First-principles data

Crystal & Symmetry & experimental value & Functional & Result \\
\hline
wurtzite AlN & - & band gap 6.2 eV (wurtzite, 300 K, direct) & HSE06 & computed band gap 5.5 eV \\
BaCd2As2 & C2/m & - & PET-OMAD-S (machine-learned potential) & volume 27 Å³/atom \\